First-principles data

## Ge2Ga2Te5 in P-3m1, (0001) biaxial strain, ε = +1.2%
r2SCAN+rVV10 results
remark: doubtful
energy relative to the unstrained cell: 2.246 meV/atom

## SnHf3O8 in P3m1
GGA-PBE results
computed band gap: 4.07 eV

## BaCaPt3O8 in R3m
GGA-PBEsol results
remark: doubtful: it includes the strain energy of another functional's geometry
formation energy: -1.34 eV per atom

## NaLiTe2 in P63/mmc
PBEsol+D3(BJ) results
remark: doubtful
density of states within about 0.2 eV of the Fermi level: 0.061 states/eV per atom